{"formula": "2H-tungsten diselenide", "sg": "P63/mmc, no. 194", "case": "chlorine substituting for selenium adjacent to tantalum substituting for tungsten, 2H polytype, at the measured lattice, charge 0, Cs symmetry", "xc": "HSE06", "mean separation of the defect's chlorine atom from 2 neighbouring tungsten atoms [angstrom]": 2.455}